{"compound": "clean monoclinic WO3(001)", "system": "ordered monolayer of the thiol C2H6S (R-SH → RS* + H*, R = ethyl, H* on a surface anion), Γ = 3.69 molecules nm⁻², 2/cell", "method": "rev-vdW-DF2", "remark": "this kind of calculation missed its lab check; such changes were mostly too negative; protons moved, so the layer isn't quite the equation's product", "change in work function on coating (the step in the vacuum level, with no band bending) [eV]": -1.95}
{"compound": "clean monoclinic HfO2(-111)", "system": "ordered monolayer of the carboxylic acid C13H23F3O2 (R-COOH → RCOO* + H*, R = 12,12,12-trifluorododecyl, H* on a surface anion), Γ = 2.29 molecules nm⁻², 1/cell", "method": "optB88-vdW on rev-vdW-DF2 geometries", "remark": "this kind of calculation missed its lab check; such changes were mostly too negative", "change in work function on coating (the step in the vacuum level, with no band bending) [eV]": -1.15}
{"compound": "bare Cu(111)", "system": "ordered monolayer of the phosphonic acid C12H27O3P (R-PO(OH)2 → RPO3H* + ½ H2, R = dodecyl), 3.64 molecules per nm², 1 per cell", "method": "BEEF-vdW on rev-vdW-DF2 geometries", "remark": "this kind of calculation missed its lab check; such changes were mostly too negative", "change in work function on coating [eV]": -0.85}
{"compound": "Si(111), with one H on each top Si atom", "system": "ordered monolayer of the alkyne C12H5F17 (Si-H* + R-C≡CH → Si-CH=CHR*, R = 1H,1H,2H,2H-perfluorodecyl), 2.23 molecules per nm², 2 per cell", "method": "rev-vdW-DF2", "remark": "this kind of calculation missed its lab check; such changes were mostly too negative", "change in work function on coating (the step in the vacuum level, with no band bending) [eV]": -0.23}
{"compound": "bare TiN(100)", "system": "ordered monolayer of the phosphonic acid C8H19O3P (R-PO(OH)2 → RPO3* + H2, R = octyl), 4.48 molecules per nm², 2 per cell", "method": "optB88-vdW on rev-vdW-DF2 geometries", "remark": "this kind of calculation missed its lab check; such changes were mostly too negative; noisy by about 0.05 eV", "change in work function on coating [eV]": 1.86}
{"compound": "bare Mo(110)", "system": "ordered monolayer of the phosphonic acid C6H7O3P (R-PO(OH)2 → RPO3H* + ½ H2, R = phenyl), 4.77 molecules per nm², 2 per cell", "method": "rev-vdW-DF2", "remark": "this kind of calculation missed its lab check; such changes were mostly too negative", "change in work function on coating [eV]": -2.73}
{"compound": "unfunctionalized Cu2O(111)", "system": "ordered monolayer of the phosphonic acid C6H7O3P (R-PO(OH)2 → RPO3H* + H*, R = phenyl, H* on a surface anion), Γ = 4.84 molecules nm⁻², 3/cell", "method": "r2SCAN+rVV10 on rev-vdW-DF2 geometries", "remark": "this kind of calculation missed its lab check; such changes were mostly too negative; a non-stoichiometric surface may be more stable; not every molecule is bonded to the surface; protons moved, so the layer isn't quite the equation's product; includes a rearrangement of the surface", "change in work function on coating (the step in the vacuum level, with no band bending) [eV]": -1.51}
{"compound": "pristine Ru(0001)", "system": "ordered monolayer of the phosphonic acid C11H25O3P (R-PO(OH)2 → RPO3H* + ½ H2, R = undecyl), Γ = 4.54 molecules nm⁻², 2/cell", "method": "rev-vdW-DF2", "remark": "this kind of calculation missed its lab check; such changes were mostly too negative", "change in work function on coating [eV]": -2.62}
{"compound": "bare Au(111)", "system": "ordered monolayer of the thiol C8H18S (R-SH → RS* + ½ H2, R = octyl), 5.49 molecules per nm², 2 per cell", "method": "BEEF-vdW on rev-vdW-DF2 geometries", "remark": "this kind of calculation missed its lab check; without the metal adatoms that real thiolates bind; such changes were mostly too negative; without the herringbone reconstruction", "change in work function on coating [eV]": -1.22}
{"compound": "clean monoclinic ZrO2(-111)", "system": "ordered monolayer of the thiol C8H18S (R-SH → RS* + H*, R = octyl, H* on a surface anion), Γ = 4.51 molecules nm⁻², 2/cell", "method": "rev-vdW-DF2", "remark": "this kind of calculation missed its lab check; such changes were mostly too negative; protons moved, so the layer isn't quite the equation's product", "change in work function on coating (the step in the vacuum level, with no band bending) [eV]": -0.56}
{"compound": "pristine Co(0001)", "system": "ordered monolayer of the alkyne C14H26 (R-C≡CH → RCC* + ½ H2, R = dodecyl), Γ = 3.81 molecules nm⁻², 1/cell", "method": "rev-vdW-DF2", "remark": "this kind of calculation missed its lab check; such changes were mostly too negative", "change in work function on coating [eV]": -1.18}
{"compound": "pristine Ta(110)", "system": "ordered monolayer of the phosphonic acid C10H6F17O3P (R-PO(OH)2 → RPO3H* + ½ H2, R = 1H,1H,2H,2H-perfluorodecyl), Γ = 3.72 molecules nm⁻², 2/cell", "method": "optB88-vdW on rev-vdW-DF2 geometries", "remark": "this kind of calculation missed its lab check; such changes were mostly too negative; noisy by about 0.05 eV", "change in work function on coating [eV]": -1.62}
{"compound": "bare wurtzite ZnO(10-10)", "system": "ordered monolayer of the thiol C18H38S (R-SH → RS* + H*, R = octadecyl, H* on a surface anion), 2.98 molecules per nm², 1 per cell", "method": "optB88-vdW on rev-vdW-DF2 geometries", "remark": "this kind of calculation missed its lab check; such changes were mostly too negative", "change in work function on coating (the step in the vacuum level, with no band bending) [eV]": -1.18}
{"compound": "bare Rh(111)", "system": "ordered monolayer of the phosphonic acid C12H27O3P (R-PO(OH)2 → RPO3H* + ½ H2, R = dodecyl), 4.6 molecules per nm², 2 per cell", "method": "optB88-vdW on rev-vdW-DF2 geometries", "remark": "this kind of calculation missed its lab check; such changes were mostly too negative; noisy by about 0.05 eV", "change in work function on coating [eV]": -1.79}
{"compound": "bare (0001) surface of α-Al2O3", "system": "ordered monolayer of the thiol C6H6S (R-SH → RS* + H*, R = phenyl, H* on a surface anion), Γ = 5.11 molecules nm⁻², 2/cell", "method": "BEEF-vdW on rev-vdW-DF2 geometries", "remark": "this kind of calculation missed its lab check; such changes were mostly too negative", "change in work function on coating (the step in the vacuum level, with no band bending) [eV]": 0.64}
{"compound": "pristine W(110)", "system": "ordered monolayer of the phosphonic acid C2H7O3P (R-PO(OH)2 → RPO3H* + ½ H2, R = ethyl), Γ = 4.72 molecules nm⁻², 1/cell", "method": "optB88-vdW on rev-vdW-DF2 geometries", "remark": "this kind of calculation missed its lab check; such changes were mostly too negative; noisy by about 0.05 eV", "change in work function on coating [eV]": -3.09}
{"compound": "α-quartz SiO2(0001) with 9.7 geminal silanols per nm²", "system": "ordered monolayer of the aminosilane C16H34F3NSi (O-H* + R-SiMe2(NMe2) → O-SiMe2R* + HNMe2, R = 12,12,12-trifluorododecyl), 2.44 molecules per nm², 2 per cell", "method": "rev-vdW-DF2", "remark": "this kind of calculation missed its lab check; such changes were mostly too negative", "change in work function on coating (the step in the vacuum level, with no band bending) [eV]": 0.02}